Computed values

Within SevenNet-0+D3(BJ) (machine-learned potential), a (100)-oriented Li2MnTeO6 surface (C2) (4.7 Å thin film) is found to have a surface energy of 1.05 J/m2.

The neutral Cu vacancy in Ag7Cu (I4/mmm) (simulation box of 32 atoms) was studied in LDA, where its average DOS within approximately ±0.4 eV of the Fermi level equals 0.279 states/eV per atom.

Within HSE06, a (100)-oriented BeCd3Te4 surface (I-42m) (12.5 Å thin film) is found to have a computed E_g of 1.48 eV.

The neutral O vacancy (next to 1 Hf and 2 Nb) in HfNb2TiO8 (C2) (36-atom cell, chemical potentials of the pure elements) was studied in r2SCAN, where its ΔE_f equals 5.92 eV.

Within PBEsol, RuInSn (P4/mbm) is found to have a volume of 19.8 A^3/atom.

a (100)-oriented Ba2Au2Sn surface (Immm) (4.8 Å thin film) was studied in LDA, where its electron affinity equals 2.31 eV.

A Te dopant on a S site (site 2 of 2) in ZrSSe (Pmn21) (25% Te-doped) was studied in HSE06+D3(BJ), where its computed HOMO-LUMO gap equals 0.155 eV.

Within r2SCAN, a two-dimensional (2D) nanosheet of PtVMoSe6 is found to have a WF of 5.66 eV.